Calculated properties

With GGA-PBEsol, we obtain for Fr2TaOCl5 (100) [I4mm, tetragonal] (3.5 Å thick film) an electron affinity of 3.60 eV. With GGA-PBEsol, we obtain for La3RuTe (lanthanum ruthenium telluride) [C2/m, monoclinic] a density of states within about 0.4 eV of the Fermi level of 0.721 states/eV per atom. Calculations on Sn substituting for Bi in MgCu4Bi [F-43m] (1 in 4) with HSE yield a density of states within about 0.4 eV of the Fermi level of 0.261 states/eV per atom. With AM05, we obtain for the (101) surface of RhPd5 intermetallic [P4/mmm, tetragonal] (10.6 Å thick film) (remark: doubtful: it includes the strain energy of another functional's geometry) a surface energy of 2.10 J/m2. With EAM (force field), we obtain for CoAu8 [I4/mmm] (remark: not the ground state) a bulk modulus of 174 GPa. With GGA-PBEsol, we obtain for MoPd12 intermetallic [Im-3, cubic] a bulk modulus of 191 GPa. With r2SCAN+rVV10, we obtain for GeSbTe3 [P21/m, monoclinic] a mean spacing of the layers of 10.37 Å. Calculations on HMnCl3 [P-1] with rVV10 (remark: not the ground state) yield a shear modulus (Hill average) of 8.82 GPa, a Young's modulus (Hill average) of 22.69 GPa, a largest spin moment on one atom of 4.447 μB and a Poisson's ratio (Hill average) of 0.286. With r²SCAN, we obtain for the (001) surface of SrAuSn2 [Cmcm] (4.6 Å film) a work function of 3.89 eV. Calculations on a neutral native Cd interstitial (Cd_i) in CdHgZn2Se4 (cadmium mercury zinc selenide) [P-42m, tetragonal] (32-atom simulation cell, with respect to the elemental phases) with HSE (remark: doubtful: it includes the strain energy of another functional's geometry) yield a formation energy of 2.12 eV. With optB86b-vdW, we obtain for the (100) surface of CdSn4Te5 [I4/m] (19.7 Å film) a work function of 4.39 eV. With r2SCAN+SOC, we obtain for the (110) surface of TiTaMoRh intermetallic [F-43m, cubic] (11.1 Å thick film) a computed band gap of 0.00 eV. With DFT-LDA, we obtain for the (010) surface of HfZr3NbN5 (hafnium zirconium niobium nitride) [Imm2, orthorhombic] (9.0 Å thick film) a density of states within about 0.2 eV of the Fermi level of 0.325 states/eV per atom. Calculations on a B atom occupying a C lattice site (BC) in Hf4SiC2 [P21/m, monoclinic] (1 of 8 replaced) with r²SCAN yield a substitution energy of 1.03 eV. Calculations on Mg2SeTe [I-42d, tetragonal] with DFT-LDA yield a formation energy of -1.03 eV/atom. With HSE, we obtain for Ba3Pd2PtMn3Ga3 [Cm] a density of states within about 0.4 eV of the Fermi level of 0.374 states/eV per atom, a spin polarisation near the Fermi level of 17.43 % and a largest spin moment on one atom of 4.300 μB. With SevenNet-l3i5 (machine-learned potential), we obtain for a neutral Ge-on-N antisite in Ca3GeN [Pm-3m] (35-atom cell, from the pure elements) a formation energy of 3.00 eV. With RS-DDH, we obtain for a Rh atom occupying a Se lattice site (RhSe) in β-GaSe (1 of 16 replaced) (remark: doubtful) a net spin moment of the cell of 0.500 μB and a largest spin moment on one atom of 0.089 μB. Calculations on a Ga atom occupying an Al lattice site (GaAl) (site 4 of 4) in CaMg3Al8 intermetallic [P3m1, trigonal] (1 of 24 replaced) with r²SCAN yield a lattice constant a of 5.489 Å, a lattice constant c of 8.763 Å, a mean distance from the doped site to its 12 nearest neighbours of 2.953 Å and a change in volume per atom of -0.120 %. Calculations on Sr2AuN (strontium gold nitride) [P21/m, monoclinic] with r²SCAN (remark: without LO-TO splitting) yield a highest zone-center phonon of 406 cm-1. Calculations on Ba2ZnPAs [P21/m] with AM05 (remark: doubtful: it includes the strain energy of another functional's geometry) yield a formation energy of -0.85 eV/atom. With HSE, we obtain for Hf9BiSi5 (hafnium bismuth silicide) [C2/m, monoclinic] (far configuration) a density of states within about 0.4 eV of the Fermi level of 0.449 states/eV per atom. With r2SCAN+rVV10+SOC, we obtain for the (001) surface of BaIr4Ge6 (barium iridium germanide) [I-42m, tetragonal] (4.5 Å thick film) a surface energy of 1.50 J/m2. With vdW-DF-cx, we obtain for a Bi atom occupying a Pb lattice site (BiPb) in AgPb2ClBr4 [C2/m, monoclinic] (1 of 6 replaced) a net spin moment of the cell of 0.999 μB and a largest spin moment on one atom of 0.558 μB. Calculations on Ra2TeF2 (100) [I4/mmm, tetragonal] (8.9 Å thick film) with HSE12s yield a computed band gap of 0.84 eV. With rSCAN, we obtain for a neutral missing Ag atom (VAg) in CaAg2Ge2 (calcium silver germanide) [I4/mmm, tetragonal] (25-atom simulation cell, with respect to the elemental phases) (remark: doubtful: it includes the strain energy of another functional's geometry) a formation energy of 0.84 eV. With DFT-LDA, we obtain for Zr2Pd3Te10 [P-1] a density of states within about 0.4 eV of the Fermi level of 0.502 states/eV per atom. With DFT-LDA, we obtain for MnPt5As (manganese platinum arsenide) [P4/mmm, tetragonal] a volume of 15.1 Å³/atom. With GGA-PBEsol, we obtain for Heusler ZrPd2In (110) (4.6 Å thick film) a density of states within about 0.2 eV of the Fermi level of 0.814 states/eV per atom. With HSE, we obtain for HfPt2O6 [P-31m] a computed smallest direct gap of 3.408 eV. With GGA-PBEsol, we obtain for Ti2PtPdIn2 intermetallic [P-6m2, hexagonal] a density of states within about 0.4 eV of the Fermi level of 0.735 states/eV per atom. Calculations on a Pd atom occupying a Sc lattice site (PdSc) in thortveitite (Sc2Si2O7) (with 10% palladium) with r2SCAN+rVV10 yield a computed gap between filled and empty levels of 1.244 eV.